Calculated properties

[GFN1-xTB (tight binding)] InP, -2% biaxial strain in the (110) plane: E_strained − E_unstrained = 7.459 meV/atom, mean in-plane stress σ∥ (positive = tensile) = -2.254 GPa
[PET-OMAD-S (machine-learned potential)] ZnAlAsSe in R3m, -1.5% biaxial strain in the (0001) plane, other dimensions held: E_strained − E_unstrained = 5.221 meV/atom, mean in-plane stress σ∥ (positive = tensile) = -2.547 GPa
[PET-MAD-S 1.6 (machine-learned potential)] CsNaSeF6 in P312, +2% biaxial strain in the (0001) plane: E_strained − E_unstrained = 1.904 meV/atom, mean in-plane stress σ∥ (positive = tensile) = 0.741 GPa
[rVV10] GeBi2Te4 in R-3m, -3.6% uniaxial strain along [1-100]: E_strained − E_unstrained = 7.170 meV/atom, uniaxial tensile stress (negative in compression) = -1.854 GPa
[r²SCAN+D3(BJ)-ATM] stibnite-type Bi2S3, -0.8% uniaxial strain along [001]: E_strained − E_unstrained = 0.279 meV/atom, uniaxial tensile stress (negative in compression) = -0.447 GPa
[PBEsol] Te in P3121, +4.5% shear strain between [0001] and [1-100] (remark: doubtful: it relaxed to a cell whose proportions differ from the given one's by over 8%): E_strained − E_unstrained = 9.940 meV/atom, shear stress component = 2.271 GPa
[r²SCAN+D3(BJ)] AcKSe2 in R-3m, -3% biaxial strain in the (0001) plane: E_strained − E_unstrained = 14.62 meV/atom, mean in-plane stress σ∥ (positive = tensile) = -2.361 GPa
[BEEF-vdW] KAuSe2 in P4/mbm, -3% biaxial strain in the (100) plane: E_strained − E_unstrained = 9.608 meV/atom, mean in-plane stress σ∥ (positive = tensile) = -1.753 GPa
[SevenNet-0+D3(BJ) (machine-learned potential)] InAl3Ga3P4Sb3 in Cm, +1.5% biaxial strain in the (001) plane: E_strained − E_unstrained = 2.804 meV/atom, mean in-plane stress σ∥ (positive = tensile) = 1.241 GPa
[PBEsol] Ba2AgAuO4 in C2/m, +2.25% shear strain between [100] and [001]: E_strained − E_unstrained = 0.956 meV/atom, shear stress component = 0.779 GPa
[BEEF-vdW] CsKAgSb in P2_1/m, -3.6% biaxial strain in the (001) plane: E_strained − E_unstrained = 5.215 meV/atom, mean in-plane stress σ∥ (positive = tensile) = -0.549 GPa
[PET-MAD-S 1.6+D3(BJ) (machine-learned potential)] Ba2ZnH6 in P-3m1, -1.2% biaxial strain in the (0001) plane: E_strained − E_unstrained = 1.388 meV/atom, mean in-plane stress σ∥ (positive = tensile) = -1.448 GPa
[LDA] CaCuTeF in P4/nmm, +1.5% biaxial strain in the (001) plane: E_strained − E_unstrained = 2.385 meV/atom, mean in-plane stress σ∥ (positive = tensile) = 1.391 GPa
[r²SCAN] ScAl3N4 in P3m1, -0.5% biaxial strain in the (0001) plane: E_strained − E_unstrained = 0.741 meV/atom, mean in-plane stress σ∥ (positive = tensile) = -1.891 GPa
[PBEsol] Hg2Mg2Se3Te in P-4m2, +1.6% biaxial strain in the (100) plane: E_strained − E_unstrained = 3.114 meV/atom, mean in-plane stress σ∥ (positive = tensile) = 1.098 GPa
[r²SCAN] AgCd2GaTe4 in I-42m, +1% biaxial strain in the (001) plane: E_strained − E_unstrained = 0.858 meV/atom, mean in-plane stress σ∥ (positive = tensile) = 0.412 GPa
[AM05] LiScAlBiO6 in R3, +3% uniaxial strain along [1-100]: E_strained − E_unstrained = 5.041 meV/atom, uniaxial tensile stress (negative in compression) = 4.792 GPa
[LDA] BaBi2O4 in C2/m, +2.4% biaxial strain in the (100) plane, other dimensions held: E_strained − E_unstrained = 6.466 meV/atom, mean in-plane stress σ∥ (positive = tensile) = 2.251 GPa
[GFN1-xTB (tight binding)] 27R-SiC in R3m, -0.8% biaxial strain in the (0001) plane: E_strained − E_unstrained = 2.251 meV/atom, mean in-plane stress σ∥ (positive = tensile) = -4.037 GPa
[PET-MAD-S 1.6 (machine-learned potential)] antiperovskite Ca3AuN, +2.4% uniaxial strain along [001], other dimensions held: E_strained − E_unstrained = 4.221 meV/atom, uniaxial tensile stress (negative in compression) = 2.456 GPa
[AM05] Mg2CuAlSe4 in I-42m, +3% biaxial strain in the (100) plane: E_strained − E_unstrained = 7.303 meV/atom, mean in-plane stress σ∥ (positive = tensile) = 1.623 GPa
[MS-B86bl] SrSnO3 in Imma, +6.75% shear strain between [001] and [100]: E_strained − E_unstrained = 11.39 meV/atom, shear stress component = 4.128 GPa
[PBEsol+D3] c-BN, +2.4% uniaxial strain along [001]: E_strained − E_unstrained = 7.809 meV/atom, uniaxial tensile stress (negative in compression) = 17.87 GPa
[vdW-DF-C09] BaLaAgS3 in Cmcm, -1.5% uniaxial strain along [001]: E_strained − E_unstrained = 1.432 meV/atom, uniaxial tensile stress (negative in compression) = -1.247 GPa
[PET-OMat-S (machine-learned potential)] MnFe2 in Cmcm, +2.4% biaxial strain in the (100) plane: E_strained − E_unstrained = 10.79 meV/atom, mean in-plane stress σ∥ (positive = tensile) = 5.224 GPa
[MACE-MPA-0 (machine-learned potential)] TiGaB in P-6m2, -0.5% biaxial strain in the (0001) plane: E_strained − E_unstrained = 0.986 meV/atom, mean in-plane stress σ∥ (positive = tensile) = -2.597 GPa
[r²SCAN] AgCuTl2S4 in I-42m, +3.6% biaxial strain in the (001) plane: E_strained − E_unstrained = 8.265 meV/atom, mean in-plane stress σ∥ (positive = tensile) = 1.486 GPa
[HISS] Heusler Co2MnGa in Fm-3m, +4.5% uniaxial strain along [111] (remark: doubtful): E_strained − E_unstrained = 15.55 meV/atom, uniaxial tensile stress (negative in compression) = 7.738 GPa
[r²SCAN] Ga3NAs2 in I-4m2, +1.5% biaxial strain in the (001) plane: E_strained − E_unstrained = 4.039 meV/atom, mean in-plane stress σ∥ (positive = tensile) = 2.282 GPa
[r²SCAN] MgHg3SSe2Te in Cm, -1.2% biaxial strain in the (100) plane: E_strained − E_unstrained = 2.094 meV/atom, mean in-plane stress σ∥ (positive = tensile) = -0.963 GPa
[vdW-DF3-opt1] 4H-ZnS in P63mc, +6.75% shear strain between [1-100] and [11-20]: E_strained − E_unstrained = 9.068 meV/atom, shear stress component = 2.207 GPa
[r²SCAN] wurtzite BeO in P63mc, -2.25% uniaxial strain along [0001], other dimensions held: E_strained − E_unstrained = 5.846 meV/atom, uniaxial tensile stress (negative in compression) = -11.62 GPa